| compound | symmetry | method | remark | net magnetic moment [μB per atom] |
|---|---|---|---|---|
| NaSr₃IrO₆ | R3̄c | r2SCAN | the magnetic order is undecided | 0.2 |
| C₂N₂ | Pbca | r2SCAN | - | 0.0 |
| Ti₆CN | P3̄1c | r2SCAN | - | 0.0 |
| Hf₂CO | R3̄m | r2SCAN | - | 0.0 |
| Na₂CuP | Cmcm | r2SCAN+rVV10 | - | 0.0 |
| ZrCu₂Al₅ | I4/mmm | r2SCAN | - | 0.0 |
| lakargiite (CaZrO₃) | - | r2SCAN+rVV10 | - | 0.0 |
| Co₂ZnSn | Fm3̄m | r2SCAN+rVV10 | - | 0.0 |
| LiNiNbO4 | P4122 | HSE06 | - | 0.0 |
| Ag₂ICl₂ | Immm | HSE06+D3 | - | 0.0 |
| In3VO6 | R-3 | r2SCAN | the magnetic order is undecided | 0.0 |
| LaCrO₃ | Pnma | r2SCAN+U | - | 0.0 |